DFT results

## tetragonal Mo2RhCo (#123)
HSE06 results
computed electronic band gap: 0.00 eV

## LaRh2Si2N (I4/mmm)
PBEsol+DMFT results
computed electronic band gap: 0.00 eV